| Compound | Symmetry | Theory | Result |
|---|---|---|---|
| MgScZnNi | #216 | DFT (PBEsol) | θD from the mean sound velocity 384.0 K |
| Ba2CaB2Se4O2 | #2 | DFT (r2SCAN) | θD from the mean sound velocity 237.8 K |
| Mg2CdZn2Te5 | R3m | DFT (PBEsol) | θD from the mean sound velocity 185.4 K |
| KLaS2 | P63/mmc | DFT (PBEsol) | θD from the mean sound velocity 273.8 K |
| Hf3Zr | #187 | DFT (PBEsol) | θD from the mean sound velocity 245.1 K |
| Rh2ZnMg | #123 | hybrid DFT (HSE06) | θD from the mean sound velocity 404.9 K |
| SrCdH2O2F2 | #6 | DFT (PBEsol) | θD from the mean sound velocity 315.1 K |
| GaVO4 | Cmcm | DFT (PBEsol) | θD from the mean sound velocity 531.6 K; directional harmonic mean hole mass ⟨1/mh*⟩⁻¹ 1.758 m_e |